Calculated properties

| formula | theory | remark | SD of the (+1/-1) CTL over sites [eV] | σ of ε(+1/-1) over sites, after any downhill hop at each charge [eV] |
|---|---|---|---|---|
| substitutional H on an O site (H_O) in low-density amorphous InGaZnO4 (5.53 g/cm³) | HSE06 (relaxed in HSE06) | a learned potential made the glass; not checked against measurements; the RPA puts such levels lower in energy; some of its traps are shallow in r2SCAN, and may ionise in a larger cell | 0.28 | 0.25 |